First-principles data

RbLa2Ti2NbO10 (space group P4mm) | r2SCAN shifted to the HSE06 gap | RI at 589 nm (polarization ⊥ c): 2.11 | refractive index for 589 nm light polarised parallel to the c-axis: 2.16